We ran PBEsol on HgAlSBr [P3m1] and found that its average volume per atom is 27 A^3/atom. We ran PBEsol on CaLaMg4 [Immm] and found that its average volume per atom is 28 A^3/atom. When Ge2Ni3Pt [P4mm] is calculated with PBEsol, the average volume per atom is 13 A^3/atom. When Ga2IrRuY [I-4m2] is calculated with r²SCAN, the theoretical density is 9.727 g/cm³, the mean NN distance is 2.595 Å, the unit-cell edge length a is 4.333 Å, the c-axis lattice parameter is 9.485 Å and the avg. NN distance at the Y site (18 neighbors) is 3.286 Å. We ran TASK on Cd4MgTe5 [I-4] and found that its theoretical band-gap energy is 2.4 eV. When AlAs4B3 [R3m] is calculated with r²SCAN, the theoretical lowest direct bandgap is 1.115 eV. When BLiO2 [Cc] is calculated with AFQMC, the cohesive energy per atom is 5.875 eV atom⁻¹. We ran PET-OMat-S (machine-learned potential) on BiCdSbSr2 [Cmc21] (remark: without LO-TO splitting) and found that its highest-frequency Γ mode without LO–TO splitting is 143 cm⁻¹.